r2SCAN run on Al1 La1 Mg2 (space group F-43m) finished: spectral reflectance R(λ) at 450 nm = 71 %, spectral reflectance R(λ) at 550 nm = 65 %, spectral reflectance R(λ) at 633 nm = 58 %, spectral reflectance R(λ) at 650 nm = 56 %